Simulation summary

Within DFT (r2SCAN), polar orthorhombic (Pca21) Hf$_{0.5}$Zr$_{0.5}$O$_2$ with S on 1.56% of the anion sites (cell and ions relaxed to zero stress, single Hf$_{16}$Zr$_{16}$O$_{63}$S SQS cell) (remark: not checked against measurements) is found to have an a-axis lattice parameter of 5.283 angstrom, a unit-cell parameter b of 5.070 angstrom and a lattice constant c of 5.087 angstrom.
heavily Ga-doped Si$_3$Ge (P-4m2) with 1.56% substitution on the Ge sublattice (1.9×10²⁰ cm⁻³) (ordered alloy, neutral dopants in a periodic supercell, undoped r2SCAN lattice parameters, without SOC) was studied in LAK on r2SCAN geometries (remark: the same calculation in HSE06 missed its lab check), where its c-axis optical mass m*$_{opt}$ (undoped host, rigid bands, same hole concentration) equals 0.326 m_0 and its optical mass for E ⊥ c in the rigid-band model of the undoped crystal at matched hole density equals 0.330 m_0.
Within transition-state theory on RPBE with PBEsol's prefactor, a stepped Nb(110) surface with a single Zr adatom at a close-packed step (remark: the same calculation in r2SCAN+rVV10 missed its lab check on barriers; the slab's magnetism may be an artefact) is found to have a step-edge diffusion hop rate per path along the lower side of the step at 25 °C of 4.4e+07 s⁻¹, a step-edge diffusion hop rate per path along the lower side of the step at 100 °C of 3.8e+08 s⁻¹, a step-edge diffusion hop rate per path along the lower side of the step at 250 °C of 4.5e+09 s⁻¹ and a step-edge diffusion hop rate per path along the lower side of the step at 400 °C of 1.8e+10 s⁻¹.
A C atom (bonded to 3 H and O) of intact adsorbed MeOH on amorphous Si$_3$N$_4$ terminated with 4.3 F and 4.3 NH per nm² (surface coverage 0.86 nm⁻²) was studied in HSE06 ΔSCF on r2SCAN+rVV10 geometries (remark: not checked against measurements; one small patch, and a learned potential made the glass; the surface is metastable, as it has a lower form), where its C 1s core-level shift (CLS) with respect to carbon bonded to 3 H and one O in the free methanol molecule equals -0.28 eV.
HNMe2 adsorbed on bare TaC(100) (coverage 0.78 per nm², intact) was studied in r2SCAN+rVV10, where its adsorbate net charge from Bader analysis equals 0.02 e and its adsorption-induced work function change equals -0.65 eV.
Within G0W0@ωB97X-D3(BJ)//ωB97X-D3(BJ), gaseous ZrCl3(NEt2) (name: trichloro(diethylamido)zirconium) (remark: not checked against measurements) is found to have a vertical ionization energy from occupied level 7 (counted from the HOMO, degenerate levels as one) of 13.1 eV, a vertical ionization energy from occupied level 8 (counted from the HOMO, degenerate levels as one) of 13.4 eV, a vertical ionization energy from occupied level 9 (counted from the HOMO, degenerate levels as one) of 13.7 eV, a vertical ionization energy from occupied level 10 (counted from the HOMO, degenerate levels as one) of 14.1 eV, a vertical ionization energy from occupied level 11 (counted from the HOMO, degenerate levels as one) of 15.0 eV and a vertical ionization energy from occupied level 12 (counted from the HOMO, degenerate levels as one) of 16.9 eV.
A B atom (in B2H5; bonded to 3 H and B, and to 3 Co of the surface) of the adsorbed product of the step B2H6 → H* + B2H5* (B2H6 dissociates at its B-H bond) on pristine Co(0001) (surface coverage 1.19 nm⁻²) was studied in PBEsol ΔSCF on r2SCAN+rVV10 geometries (remark: not checked against measurements; the product may have lower forms), where its B 1s binding energy shift with respect to B bound to 4 H and another B in gaseous B$_2$H$_6$ (adsorbate-free surface's work function added) equals -2.11 eV.
Within DFT (r2SCAN), an O atom (bonded to 2 In and 1 Ga; 2.59 Å from the defect) at two interstitial H from a split H2 (charge 0; as one H on metal and a hydroxyl; the metals nearest to either H are In at 1.7 Å, Zn at 2.5 Å, Ga at 2.6 Å, In at 2.6 Å and Ga at 3.0 Å) in amorphous In-Ga-Zn-O (In:Ga:Zn = 2:1:1) (remark: not checked against measurements; a learned potential made the glass; the structure isn't a minimum in HSE06; with the core hole its sign may differ) is found to have a ΔE$_B$(O 1s, initial state) with respect to the pristine-film O average of -0.13 eV and an initial-state ΔBE(O 1s) vs. the same atom without the defect of -0.09 eV.
A pair made of Ge at the La position and a vacant O site in hexagonal lanthanum sesquioxide (P$\bar{3}$m1) (charge 0, spin 1/2, on the O site with 4 La at a mean 2.39 Å, about Cs symmetry, nucleus: O with 1 Ge at 1.91 Å and 3 La at 2.49 to 2.64 Å, 1.91 Å from the atom with the most spin, mean of 2 alike) was studied in r2SCAN on HSE06 geometries (remark: this charge is never the stable one; in a test radical the isotropic part was over 25% off the all-electron value), where its ¹⁷O isotropic hyperfine coupling constant equals -9.87 MHz and its anisotropic ¹⁷O hyperfine coupling constant b (A∥ = a + 2b) equals -8.01 MHz.
an O vacancy plus H close to the interface between amorphous SiO$_2$ and a MoS$_2$ monolayer (in the amorphous SiO$_2$, 1.8 Å away from interface 1) was studied in r2SCAN+rVV10 (remark: one site in one model; includes a wider rearrangement of the stack; the passivant doesn't stay bonded at the defect; not checked against measurements), where its detachment energy of hydrogen as a free atom, with the charge state staying at +2 equals 0.79 eV.
An O atom (bonded to Mo, and to Si of the surface) of intact adsorbed MoOCl4 on CoSi$_2$(111) without adsorbates, its outer trilayer consisting of one Co plane between two Si planes (surface coverage 0.91 nm⁻²) was studied in r2SCAN ΔSCF on r2SCAN+rVV10 geometries (remark: not checked against measurements; partly dissociated, with a bond stretched by over 18%; at best metastable, as a reacted form is lower), where its O 1s binding energy shift relative to O bonded to Mo in gas-phase MoOCl$_4$ (work function of the adsorbate-free surface added) equals -3.98 eV, its O 1s BE shift, initial-state part (adsorbate-free surface WF added, reference: O bonded to Mo in gas-phase MoOCl$_4$) equals -1.80 eV and its O 1s BE shift due to final-state effects, referenced to O bound to Mo in MoOCl$_4$ vapor (WF of the adsorbate-free surface added to the BE) equals -2.18 eV.
The reaction AsH2C(CH3)3(g) → AsHC(CH3)3* + H* (dissociative adsorption; AsHC(CH3)3 goes to the Ga atom and H to the Sb atom) at two bonded surface atoms (bare Ga and bare Sb) on clean (110) surface of GaSb (1.58 nm² surface cell) was studied in RPBE//r2SCAN+rVV10 (remark: r2SCAN+rVV10 missed its lab check on barriers), where its surface reaction barrier from the adsorbed reactant, E$_{act}$ equals 1.21 eV, its transition-state energy relative to the separated reactants equals 1.16 eV and its reverse activation barrier E$_a$(rev) equals 0.94 eV.